[PBEsol+D3(BJ)] InBiS, Te on the S site in a sheet, 1/12 substitution: valence band maximum below the vacuum level = 4.8 eV
[DFT (LDA)] rhombohedral In3Al2P4Sb(11-20) (#160), 4.1 Å thick: valence band maximum below the vacuum level = 5.7 eV
[DFT-HSE06] tetragonal ordered Ba0.25Ca0.75Se(1 1 0) (#123), 15.3 Å thick: valence band maximum below the vacuum level = 4.9 eV
[DFT-r2SCAN] monoclinic Mg2Nb2O7(0 1 0) (#12), 13.1 Å thick: valence band maximum below the vacuum level = 7.3 eV